Calculated properties

When Nb$_5$Ru (Cmmm) is calculated with hybrid DFT (HSE06), the density of states within about 0.2 eV of the Fermi level is 0.626 states/eV per atom.
We ran DFT (PBEsol) on CuPd$_2$Sc (P4/mmm) and found that its density of states within about 0.2 eV of the Fermi level is 0.376 states/eV per atom, its mean Fermi velocity is 2.553 10⁵ m/s, its shear modulus (Hill average) is 63.96 GPa, its Young's modulus (Hill average) is 169.0 GPa, its elastic constant C11 is 223.1 GPa and its elastic constant C12 is 125.2 GPa.
We ran OFR2 on AgCoCuTi (P4mm) and found that its density of states within about 0.2 eV of the Fermi level is 0.892 states/eV per atom and its mean Fermi velocity is 2.298 10⁵ m/s.
We ran DFT (r2SCAN) on BaLaSi$_2$ (Cmcm) and found that its density of states within about 0.2 eV of the Fermi level is 0.666 states/eV per atom.
We ran AM05 on AlNiSc$_2$ (P4/mmm) and found that its density of states within about 0.2 eV of the Fermi level is 0.610 states/eV per atom and its mean Fermi velocity is 3.534 10⁵ m/s.
When CNNb$_2$Ta$_2$ (P3m1) (-2% biaxial strain in the (11-20) plane) is calculated with DFT (r2SCAN), the density of states within about 0.2 eV of the Fermi level is 0.358 states/eV per atom, the energy relative to the unstrained cell is 18.25 meV/atom and the mean in-plane stress, positive in tension is -11.13 GPa.
When unstrained FePt3 (Cu3Au type, Pm-3m) is measured, the ordered moment is 3.3 μB (for Fe, atomically ordered, neutron diffraction). When L12 FePt$_3$ (Pm$\bar{3}$m) (+1.5% uniaxial strain along [110]) is calculated with TPSS (remark: not the ground state), the density of states within about 0.2 eV of the Fermi level is 1.023 states/eV per atom, the mean Fermi velocity is 3.377 10⁵ m/s, the spin polarisation near the Fermi level is -35.74 % and the largest spin moment on one atom is 3.274 μB.
We ran r2SCAN+rVV10 on CeFeGe3 (I4mm) (at 5 GPa) (remark: doubtful: the average over energy may be far from the value at the Fermi level itself, and can even change the other way) and found that its density of states within about 0.2 eV of the Fermi level is 0.767 states/eV per atom.